DFT results

- intermediate of the gas-phase reaction Ru(C2H5)Cp(CO)2 + SiH3OH → Ru(OSiH3)Cp(CO)2 + C2H6, singlet, in which the incoming O or N is bound to a CO's carbon; second reactant: a molecular model of a lone silanol, in its smallest model; surface modeled: silica: ωB97X-D3(BJ) Mayer bond order for the additional inter-reactant O-Si bond 0.13, total Hirshfeld charge of the reactant 1 fragment 0.12 e